First-principles data

orthorhombic La4CrWO12 in #38 by DFT-PBEsol (remark: doubtful: the cell and its end members may not have kept one structure) -> E_mix (ref. La2CrO6 and La2WO6, both I-42m) 6.464 meV/atom